{"compound": "Mg3CuAl3Si2", "space_group": "P-62m", "method": "r²SCAN", "quadrupole coupling size (Cu) [MHz]": 5.44, "highest NQR line (Cu) [MHz]": 2.72, "field gradient Vzz (Al) [×10²¹ V/m²]": 0.44, "field gradient's asymmetry (Al)": 0.53, "quadrupole coupling size (Al) [MHz]": 1.55, "highest NQR line (Al) [MHz]": 0.444}
{"compound": "orthorhombic LiUSn₂S₅", "space_group": "Cmc2₁", "method": "r²SCAN+rVV10", "electrons per atom (filled shells, S 3p)": 4.5, "band centre from the valence band top (filled shells, S 3p) [eV]": -3.01}
{"compound": "orthorhombic ZrRu₆Ga₅", "space_group": "Cmmm", "method": "r²SCAN", "shear modulus [GPa]": 98.4, "Young's modulus [GPa]": 256, "Poisson ratio": 0.30, "density [g/cm³]": 10.3, "hydrostatic bulk modulus [GPa]": 216, "universal anisotropy index": 0.08}
{"compound": "Ga2GeSe4", "space_group": "Cccm", "method": "r²SCAN shifted to the HSE06 gap", "calculated onset above band gap [eV]": 0.20, "onset of direct absorption at 10 per μm [eV]": 2.45, "direct absorption at 589 nm [per μm]": 0.00, "efficiency of an ideal solar cell 0.5 μm thick by direct absorption [%]": 15.4}
{"compound": "rhombohedral Ba₅Sr₂In₅", "space_group": "R-3m", "method": "r²SCAN", "formation energy [eV/atom]": -0.43}
{"compound": "monoclinic Tl₂PuBr₂Cl₄", "space_group": "C2/m", "method": "r²SCAN+rVV10", "volume [Å³/atom]": 30.6}
{"compound": "hexagonal SrRh₆SiAs₃", "space_group": "P-6m2", "method": "r²SCAN", "reflectance (450 nm) [%]": 54, "reflectance (550 nm) [%]": 51, "reflectance (633 nm) [%]": 53, "reflectance (650 nm) [%]": 54}
{"compound": "orthorhombic MnNi₂", "space_group": "Cmcm", "method": "r²SCAN", "interband ε2 (3 eV)": 17, "interband ε2 (5 eV)": 7.0}
{"compound": "WPd5Au4", "space_group": "P4/mmm", "method": "r²SCAN", "volume [Å³/atom]": 15.9}
{"compound": "hexagonal UAuSn", "space_group": "P6₃/mmc", "method": "r²SCAN", "states at the Fermi level per eV per atom of its element (U 6d)": 0.33, "states at the Fermi level per eV per atom of its element (U 5f)": 0.45, "states at the Fermi level per eV per atom of its element (Au 5d)": 0.054, "states at the Fermi level per eV per atom of its element (Sn 5s)": 0.007, "states at the Fermi level per eV per atom of its element (Sn 5p)": 0.14}
{"compound": "triclinic C₈H₈EuNO₉", "space_group": "P-1", "method": "r²SCAN+rVV10", "magnetisation [T]": 0.27}
{"compound": "tetragonal Y₂IrO₆", "space_group": "P4₂/mnm", "method": "r²SCAN", "hole mass (in the ab plane) [m_e]": 1.6, "hole mass (along c) [m_e]": 4.2}
{"compound": "rhombohedral Na₃Tl₃MnBr₈", "space_group": "R-3m", "method": "r²SCAN+U+rVV10 shifted to the HSE06 gap", "refractive index at long wavelengths": 1.92, "electronic permittivity": 3.70, "refractive index at 589 nm": 1.99, "birefringence at long wavelengths": 0.093, "birefringence at 589 nm": 0.110, "Abbe number": 21}
{"compound": "KV5Te8", "space_group": "C2/m", "method": "r²SCAN+rVV10", "states at the Fermi level per eV per atom of its element (V 3d)": 0.81, "states at the Fermi level per eV per atom of its element (Te 5s)": 0.006, "states at the Fermi level per eV per atom of its element (Te 5p)": 0.13}
{"compound": "orthorhombic BeInPO₄", "space_group": "Pna2₁", "method": "r²SCAN", "r2SCAN gap without the coupling [eV]": 2.76}
{"compound": "tetragonal Au₅InSb", "space_group": "P4/mmm", "method": "r²SCAN", "states at the Fermi level [per eV per atom]": 0.32}